- Ti6NbSn [Amm2, No. 38]: r2SCAN meta-GGA atomic volume 18 A^3/atom